First-principles data

formula; symmetry; case; method; result; experiment
trigonal B2NP; P3m1, No. 156; at 3 gigapascals; r²SCAN; "lattice constant a 2.877 Å; lattice constant c 4.840 Å; density 3.189 g/cm³; mean distance to the nearest neighbour 1.690 Å; shortest distance from N to its first shell of neighbours 1.595 Å; longest distance from N to its first shell of neighbours 1.733 Å"; -
1T-palladium ditelluride; -; -3% [11-20] uniaxial strain; PBEsol; "lattice constant a 4.042 Å; lattice constant c 5.137 Å; density 8.437 g/cm³; mean distance to the nearest neighbour 2.691 Å; shortest distance from Te to its first shell of neighbours 2.691 Å; longest distance from Te to its first shell of neighbours 2.691 Å"; unstrained PdTe2 (Cd(OH)2 (C6) type, P-3m1): a = 4.028 Å, density = 8.3 g/cm³ (single crystal, X-ray density)